DFT results

PBE0-D3(BJ) gives the gas-phase reaction Ru(C6H6)(chd) → Ru(chd) + C6H6 (chd: 1,3-cyclohexadiene) a shortest Ru-C bond to the ligand that leaves, measured in the reactant before dissociation of 2.197 Å, a d<sub>max</sub>(Ru-C) to the leaving ligand in the reactant of 2.226 Å, a total Wiberg-Mayer bond index to the leaving ligand of 1.86, a q<sub>Bader</sub>(leaving ligand) in the reactant of -0.21 e and an unrelaxed electronic dissociation energy of 335 kJ/mol.

LDA on rescaled PBEsol geometries predicts that the [1-10] step on the (110) surface of metallic silver (space group Fm-3m) (unreconstructed, one layer high, from the vicinal (7 7 -1) surface with terraces 14.2 Å wide) (remark: rough, as it depends on the slab's thickness; such dipoles came out smaller than the few measured ones) has a step dipole per period along the edge (positive values lower the work function) of 0.005 D.

r2SCAN+rVV10 gives the reaction Si-N + NH3 → Si-NH2 + H-N of one molecule with one Si-N bond in amorphous Si2N2O (at one 1.79 Å bond picked for a low transition state, with the attacked Si bonded to 4 N, and the leaving N to 3 Si at angles of 93° and 156° to the bond, in the product) (remark: a learned potential made the glass) a distance between the attacked Si and the leaving N of 2.75 Å, a distance of the molecule's nitrogen atom from the attacked silicon atom of 1.70 Å, a r(N_mol···H_transferred) of 3.42 Å and a distance between the leaving N and the transferred H of 1.02 Å.

rev-vdW-DF2 predicts that NH<sub>3</sub>* + I* -> NH<sub>2</sub>* + HI* on N/Ti-terminated TiN (100) has a breaking N-H bond distance at the TS of 2.90 Å, a H-I separation at the saddle point for the nascent bond of 1.64 Å, an abs(ν<sub>imag</sub>) at the TS, rigid slab of 173 cm-1, a Q<sub>ads</sub>^TS (Bader, net) of -0.55 e and a zero-point energy contribution to the forward activation barrier of -0.22 eV.

r2SCAN ΔSCF on r2SCAN+rVV10 geometries predicts that an N atom (bonded to 2 C and Cu; one of 4 alike) of gaseous (N,N'-diisopropylacetamidinato)copper dimer ([Cu(iPr-amd)]2) (isolated molecule) (remark: its lab check passed, but lacked some of these elements) has an E<sub>B</sub>(N 1s) (E<sub>vac</sub> = 0, calibrated to one experimental line) of 402.96 eV, a XPS chemical shift of N 1s vs. N bonded to 3 H in NH<sub>3</sub>(g) of -2.56 eV, a N 1s binding-energy shift excluding final-state relaxation, relative to N coordinated to 3 H in gaseous NH<sub>3</sub> of -0.06 eV and a core-hole screening part of the N 1s CLS relative to N coordinated to 3 H in an isolated NH<sub>3</sub> molecule of -2.50 eV.

r²SCAN predicts that an Cu vacancy in the (110) surface of fcc Cu (ideal cut) (remark: not checked against measurements) has a Vineyard attempt frequency along [-110] of 6.4 THz and a magnitude of the imaginary phonon frequency at the diffusion saddle point, along [-110] of 2.4 THz.

PBEsol + Boltzmann transport with electron-phonon scattering gives Pt2CuAl (space group P4/mmm) (remark: the same calculation in r2SCAN missed its lab check on Hall coefficients for a constant mean free path) a weak-field ordinary Hall coefficient at 295 K with the magnetic field along the a axis of 3.77 ×10⁻¹⁰ m³/C, a low-field ordinary Hall coeff. (295 K, B ∥ c, n-type negative) of 11.7 ×10⁻¹⁰ m³/C, an ordinary Hall coefficient R<sub>0</sub> in the weak-field limit at 295 K, averaged over directions (negative for electron-like carriers) of 6.42 ×10⁻¹⁰ m³/C and a Hall mobility μ<sub>H</sub> limited by electron-phonon scattering (T = 295 K, from orientationally averaged quantities) of 57 cm²/Vs.

PBEsol ΔSCF on HSE06 geometries gives the mean line of the regular Si atoms inside the amorphous SiO2 in a stack of (1-100) GaN capped with SiO<sub>2</sub> (remark: one small model of the interface) a binding energy E<sub>b</sub> of silicon 2p electrons from the top of the GaN valence band, anchored to one experimental line of 101.28 eV.

ωB97M-V/SMD//B3LYP-D4 predicts that hydrolytic Si–O scission by H<sub>3</sub>O⁺(aq) in Si(OH)<sub>3</sub>-OPO(OH)<sub>2</sub> (PSG cluster model) (3 further explicit waters, etchant at 1 mol/L, associative path) (remark: this method missed its lab check; in ωB97M-V/SMD it lies below a neighboring minimum, so is no barrier from that side; probably too high, as the hydronium must stay beside the bond) has a G<sub>rel</sub> of the 1st TS (forming Si–O bond, 25 °C, zero at separated reactants) of 38.5 kJ/mol, a Gibbs energy ΔG of transition state 2 (transfer of hydrogen) relative to the infinitely separated reactants at 25 °C of 53.8 kJ/mol and a Gibbs free energy of TS3 (Si-O bond cleavage) relative to the separated reactants at 25 °C of 55.0 kJ/mol.

r²SCAN gives the hcp Ru(0001) / 3 atomic planes of O-terminated rutile RuO2(100) / hcp Ru(0001) junction (listed from the bottom up, matched at 12:5:12 surface cells, strained by up to 3%, close-packed rows parallel) (remark: an idealized interface; a layer is distorted or partly rebuilt; a lower structure may exist) an interlayer distance from the underlying Ru to the RuO<sub>2</sub> of 1.22 Å, a shortest interfacial Ru-O distance, bottom Ru to RuO<sub>2</sub> of 1.95 Å and a shortest Ru-Ru distance (between the lower Ru and the RuO2) of 2.58 Å.

RPBE//r2SCAN+rVV10 gives the reaction HF(g) → F(surface) + 1/2 H2(g) on initially bare Si(100), with buckled dimers (p(2×2)), after adsorbing 3.4 F per nm² (1.18 nm² cell) (remark: r2SCAN+rVV10 missed its lab check on metals) a cumulative average reaction energy up to this coverage, starting from zero of -1.68 eV.

B2GP-PLYP-D3(BJ)//ωB97X-D3(BJ) gives the gas-phase ion-pair formation e⁻ + B(OiPr)2 → B(OiPr)⁺ + OiPr⁻ + e⁻ (remark: not checked against measurements) a thermochemical threshold at 0 K of 10.39 eV.

r2SCAN+rVV10 on rev-vdW-DF2 geometries gives an ordered monolayer of the amine C18H39N (R-NH2 → RNH2*, R = octadecyl) on clean W(110) single-crystal surface (4.04 molecules per nm², 2 per cell) (remark: not checked against measurements) a monolayer formation energy per molecule from the uncoated substrate and the vapor (negative values favorable) of -2.74 eV and a bare-substrate work function of 5.02 eV.

scalar-relativistic r2SCAN predicts that a free pair of neutral titanium and krypton atoms (lowest electronic state found, positive if the Kr end is positive) has a permanent dipole moment (PDM) at R = 0.6 Å of 2.74 D, a permanent dipole moment (PDM) at R = 0.7 Å of 2.16 D, a permanent dipole moment (PDM) at R = 0.8 Å of 0.44 D, a permanent dipole moment (PDM) at R = 0.9 Å of 0.99 D, a permanent dipole moment (PDM) at R = 1 Å of 0.52 D and a permanent dipole moment (PDM) at R = 1.1 Å of 0.48 D.

r2SCAN+rVV10 predicts that hydroxylated monoclinic ZrO2(-111), with 4.5 bridging OH per nm², after adsorbing 1.5 HF per nm² (1.33 nm² cell) (remark: a rebuilt layer, which a real surface needn't reach) has a shift of the vacuum level from the unmodified surface, relative to the potential deep in the slab of 0.09 eV.

PBE0-D3(BJ)/SMD//B3LYP-D4 gives the aqueous cleavage of the Al-O bond of Al(OH)2(H2O)-OSi(OH)3 (a cluster model of a silicate of Al) by water (3 further explicit waters, in pure water, hydrolysis) (remark: this method missed its lab check; the change with temperature is unreliable; the metal has fewer neighbors than in many solids, so may react far more easily than its film; the metal may hold too few waters; ωB97M-V's barriers on metals are below measured ones; forms with a further bridge, which can be much lower, were left out) a log₁₀(k<sub>TST</sub>/s⁻¹) per bond (pure H₂O, 80 °C) of 6.3 and a log₁₀(k<sub>TST</sub>/s⁻¹) per bond (pure H₂O, 160 °C) of 7.1.

LDA gives wurtzite ZnO with 4.17% Be on the cation sublattice (stress-free, one quasi-random Zn46Be2O48 cell) (remark: not checked against measurements) a basal-plane static dielectric constant at fixed strain of 9.20 and an ε<sub>zz</sub> (static, z ∥ c) at constant strain of 9.92.

harmonic transition-state theory on optB88-vdW//rev-vdW-DF2 gives SiHI<sub>2</sub>(ads) → SiHI(ads) + I(ads) on Si-terminated CoSi<sub>2</sub>(111) (remark: the same calculation in rev-vdW-DF2 missed its lab check on barriers) a log10(k<sub>f</sub>/s⁻¹) at 200 °C of 11.8, a log10(k<sub>f</sub>/s⁻¹) at 300 °C of 11.9, a log10(k<sub>f</sub>/s⁻¹) at 400 °C of 12.0 and a log₁₀(k_−1/s⁻¹), reverse step, per site with θ = 1 for each reacting adsorbate, T = 300 °C of 8.4.

PBE0-D3(BJ)//ωB97X-D3(BJ) gives the gas-phase dissociative ionization e⁻ + ZrCl2(NEt2) → ZrCl2 + NEt2⁺ (rearranged) + 2 e⁻ (remark: not checked against measurements) a thermochemical threshold at 0 K of 9.17 eV.

rev-vdW-DF2 predicts that [AlI(CH<sub>3</sub>CH(CH<sub>2</sub>)CH<sub>3</sub>)2] adsorbed on Al<sub>3</sub>Ti(110) terminated by a layer of Al atoms (remark: this method missed its lab check; some starts fell apart, so it may be short-lived) has a binding energy to the surface (negative if bound) of -1.48 eV and a reaction energy to form it from solid aluminum and gaseous CH<sub>4</sub>, HI and H<sub>2</sub> of 2.62 eV.

harmonic transition-state theory on rev-vdW-DF2 gives the bond-breaking step that turns adsorbed AlClI into adsorbed AlCl plus iodine adatom on Al/Rh-terminated RhAl(110) (remark: this method missed its lab check on barriers; DFT didn't follow the whole path) a log₁₀(k_−1/s⁻¹), reverse step, per site with θ = 1 for each reacting adsorbate, T = 300 °C of 6.4.

HSE06 on r2SCAN geometries predicts that Bi-doped SiGe (F-43m, 6.25% of Si sites substituted, 1.5×10²¹ cm⁻³) (ordered alloy, periodic array of neutral dopants, at the undoped r2SCAN lattice, no spin-orbit coupling) (remark: not checked against measurements; the sampled k-points may miss some valleys) has an electron Fermi energy (E<sub>F</sub> − E<sub>c</sub>) with the donors replaced by host atoms and their electrons compensated by jellium of 0.376 eV.

ωB97M-V//ωB97X-D3(BJ) gives the gas-phase ion-pair formation e⁻ + Zn(SMe)2 → Zn(SMe)⁺ + SMe⁻ + e⁻ (remark: not checked against measurements) a thermochemical threshold at 0 K of 9.25 eV.

RPBE ΔSCF on r2SCAN+rVV10 geometries gives a surface Si atom (bonded to 4 Ni and Si, and to Cl of the adsorbate; 0.1 Å above the adsorbate-free surface's top heavy atom) beside reacted SiMe3Cl (split into C3H9Si (on Si) and Cl (on Si)) on bare NiSi(010), in the setting Pnma, whose b is the shortest axis (coverage 0.89 per nm²) (remark: its lab check passed, but had no case like this; the thin slab distorts; the surface is metastable, as it has a lower form; other products may be lower) a Si 2p3/2 BE (vs. E<sub>F</sub>, one-point calibration to experiment) of 99.91 eV and a Si 2p3/2 CLS relative to the substrate component of 0.23 eV.